Compound	Symmetry	System	Method	Remark	Result
TiMo<sub>2</sub>TaSe<sub>8</sub>	Pmm2	-	DFT (LDA)	-	density of states N(E) averaged over approximately E<sub>F</sub> ± 0.4 eV 0.608 states/eV per atom
NiAs-type PtSn	P6<sub>3</sub>/mmc	tungsten incorporated on the platinum sublattice (WPt), 1 in 16	DFT (PBEsol)	-	density of states N(E) averaged over approximately E<sub>F</sub> ± 0.4 eV 0.413 states/eV per atom
zinc	R-3m	substitutional cadmium atom (CdZn) (site 1 of 2), 3.7% Cd	hybrid DFT (HSE06)	doubtful: the result may owe much to the strain of another method's geometry	density of states N(E) averaged over approximately E<sub>F</sub> ± 0.4 eV 0.184 states/eV per atom
Pd3Te4	C2/m	I substituting for Te (4-fold site), 1 in 16	v2-sregTM	-	density of states N(E) averaged over approximately E<sub>F</sub> ± 0.4 eV 0.537 states/eV per atom
B2 RhIn	-	silicon incorporated on the rhodium sublattice (SiRh), 1 in 16	DFT (r2SCAN)	-	density of states N(E) averaged over approximately E<sub>F</sub> ± 0.4 eV 0.459 states/eV per atom
WMo<sub>9</sub>Ge<sub>4</sub>Si<sub>2</sub>	P1	aluminum incorporated on the silicon sublattice (AlSi) (next to 10 Mo), 1 in 4	DFT (PBEsol)	-	density of states N(E) averaged over approximately E<sub>F</sub> ± 0.4 eV 0.619 states/eV per atom
vanadium aluminum carbide MAX phase	P6<sub>3</sub>/mmc	-	mBEEF	-	density of states N(E) averaged over approximately E<sub>F</sub> ± 0.4 eV 0.538 states/eV per atom
zirconium monosulfide	P4/nmm	-	OFR2	-	density of states N(E) averaged over approximately E<sub>F</sub> ± 0.4 eV 0.605 states/eV per atom
ZrNi<sub>5</sub>Si	P4/mmm	platinum incorporated on the nickel sublattice (PtNi) (12-fold site), 1 in 20	DFT (LDA)	-	density of states N(E) averaged over approximately E<sub>F</sub> ± 0.4 eV 0.338 states/eV per atom
TiIr<sub>2</sub>Al<sub>8</sub>	Immm	ruthenium incorporated on the iridium sublattice (RuIr), 1 in 6	DFT (r2SCAN)	-	density of states N(E) averaged over approximately E<sub>F</sub> ± 0.4 eV 0.345 states/eV per atom
hexagonal zirconium monoxide	-	-	DFT (PBEsol)	-	density of states N(E) averaged over approximately E<sub>F</sub> ± 0.4 eV 0.112 states/eV per atom
TaSn3S4Se4	P2/m	I substituting for Se (next to 3 Sn), 1 in 8	GAM	-	density of states N(E) averaged over approximately E<sub>F</sub> ± 0.4 eV 0.275 states/eV per atom
Ti2Au	I4/mmm	neutral Ti vacancy, 27-atom cell	DFT (PBEsol)	-	density of states N(E) averaged over approximately E<sub>F</sub> ± 0.4 eV 0.873 states/eV per atom
YZrZn<sub>2</sub>	Fm-3m	-	DFT (r2SCAN)	-	density of states N(E) averaged over approximately E<sub>F</sub> ± 0.4 eV 0.849 states/eV per atom
WMnFe4	F-43m	-	TM	-	density of states N(E) averaged over approximately E<sub>F</sub> ± 0.4 eV 0.915 states/eV per atom; spin polarisation near the Fermi level -20.09 %; largest atomic spin magnetic moment 3.344 Bohr magnetons
TaNbMoMn	F-43m	-	DFT (PBEsol)	-	density of states N(E) averaged over approximately E<sub>F</sub> ± 0.4 eV 0.680 states/eV per atom